Calculated properties

TaIrO₄ (C2/m) | MS0 | reciprocal of the direction-averaged inverse hole effective mass: 0.624 m_0
ZnSiO₃ (zinc metasilicate) (Pnc2) | r2SCAN+D3(BJ)-ATM | reciprocal of the direction-averaged inverse hole effective mass: 1.752 m_0
TlNO₂ (thallium nitrite) (P3₁21) | rSCAN (remark: doubtful) | reciprocal of the direction-averaged inverse hole effective mass: 1.504 m_0
Sn₂O₃ (tin sesquioxide) (C2/m), sheet, number of layers: 2 | HSE06+D3(BJ) (remark: doubtful) | reciprocal of the direction-averaged inverse hole effective mass: 1.093 m_0
H₃OBr (R3m) | TASK | reciprocal of the direction-averaged inverse hole effective mass: 2.020 m_0
Sr₂AsBr (I4₁/amd) | r2SCAN | reciprocal of the direction-averaged inverse hole effective mass: 0.641 m_0 | shear modulus (VRH average): 21.21 GPa | E_VRH: 51.90 GPa | elastic modulus C11: 87.66 GPa | elastic modulus C12: 14.92 GPa | elastic modulus C13: 13.22 GPa
FeC6Sn2N6 (P-3), sheet, 1 layer | rVV10 | reciprocal of the direction-averaged inverse hole effective mass: 2.879 m_0
ordered ZnSn₀.₂₅Si₀.₇₅P₂ (C2) | r2SCAN | reciprocal of the direction-averaged inverse hole effective mass: 0.334 m_0 | E_mix (ref. ZnSnP₂ and ZnSiP₂, both I-42d): 14.78 meV atom⁻¹